First-principles data

Within HISS, a near-interfacial O_i defect in the SiO<sub>2</sub>-on-4H-SiC(11-20) structure (0.8 Å inside a-SiO<sub>2</sub> from interface 2, Si coordination number 3 (q = +2) and 2 (q = -2)) (remark: one site in one model; shallow levels aren't counted; includes a wider rearrangement of the stack; involves a charge that breaks a bond of the interface's own; probably a metastable form; the defect moves or rebonds away from this site; its depth differs with its charge) is found to have an equilibrium defect charge at E<sub>F</sub> − E<sub>V</sub> = 0, referenced to the 4H-SiC valence band of 2 e.